- isolated Fe(ads) at step B (triangular microfacet) of Ti(0001): transition-state theory on r2SCAN+rVV10 with PBEsol's prefactor (remark: this method missed its lab check on barriers; the adatom is metastable, as it's lower once it enters or rearranges the surface; functionals disagree on its spin; the prefactor is assumed, and may be tenfold off; only a scale, as the barrier is under 3 kT) rate per path of hopping along the step's foot (250 °C) 1.4e+11 s⁻¹, rate per path of hopping along the step's foot (400 °C) 2.7e+11 s⁻¹
- isolated Pd(ads) at step B (triangular microfacet) of Hf(0001): transition-state theory on RPBE with PBEsol's prefactor (remark: the same calculation in r2SCAN+rVV10 missed its lab check on barriers; the program warned about an electronic state; only a scale, as the barrier is under 3 kT) rate per path of hopping along the step's foot (400 °C) 1e+11 s⁻¹
- single Sb adatom at a close-packed step of fcc Co(100): transition-state theory on RPBE (remark: the same calculation in r2SCAN+rVV10 missed its lab check on barriers) rate per path of hopping along the step's foot (25 °C) 1.5e+07 s⁻¹, rate per path of hopping along the step's foot (100 °C) 1.6e+08 s⁻¹, rate per path of hopping along the step's foot (250 °C) 2.5e+09 s⁻¹, rate per path of hopping along the step's foot (400 °C) 1.1e+10 s⁻¹
- isolated Au(ads) at step B (triangular microfacet) of Al(111): transition-state theory on r2SCAN+rVV10 (remark: this method missed its lab check on barriers) rate per path of hopping along the step's foot (25 °C) 48 s⁻¹, rate per path of hopping along the step's foot (100 °C) 6400 s⁻¹, rate per path of hopping along the step's foot (250 °C) 1.7e+06 s⁻¹, rate per path of hopping along the step's foot (400 °C) 3.7e+07 s⁻¹
- isolated Ni(ads) at step B (triangular microfacet) of Rh(111): transition-state theory on PBEsol (remark: the same calculation in r2SCAN+rVV10 missed its lab check on barriers) rate per path of hopping along the step's foot (25 °C) 870 s⁻¹, rate per path of hopping along the step's foot (100 °C) 67000 s⁻¹, rate per path of hopping along the step's foot (250 °C) 9.3e+06 s⁻¹, rate per path of hopping along the step's foot (400 °C) 1.4e+08 s⁻¹
- isolated Fe(ads) at step B (triangular microfacet) of Ag(111): transition-state theory on RPBE with r2SCAN+rVV10's prefactor (remark: the same calculation in r2SCAN+rVV10 missed its lab check on barriers) rate per path of hopping along the step's foot (25 °C) 8.8e+06 s⁻¹, rate per path of hopping along the step's foot (100 °C) 1.1e+08 s⁻¹, rate per path of hopping along the step's foot (250 °C) 2e+09 s⁻¹, rate per path of hopping along the step's foot (400 °C) 9.9e+09 s⁻¹
- single Cr adatom at a square-microfacet (A-type) step on the Ru(0001) surface: transition-state theory on r2SCAN+rVV10 with PBEsol's prefactor (remark: this method missed its lab check on barriers; functionals disagree on its spin; the slab's magnetism may be an artefact) rate per path of hopping along the step's foot (25 °C) 23000 s⁻¹, rate per path of hopping along the step's foot (100 °C) 1.1e+06 s⁻¹, rate per path of hopping along the step's foot (250 °C) 8.8e+07 s⁻¹, rate per path of hopping along the step's foot (400 °C) 1e+09 s⁻¹
- Mn adatom at a close-packed Ni(100) step: transition-state theory on RPBE (remark: the same calculation in r2SCAN+rVV10 missed its lab check on barriers) rate per path of hopping along the step's foot (25 °C) 3.5e+07 s⁻¹, rate per path of hopping along the step's foot (100 °C) 3.5e+08 s⁻¹, rate per path of hopping along the step's foot (250 °C) 4.7e+09 s⁻¹, rate per path of hopping along the step's foot (400 °C) 2e+10 s⁻¹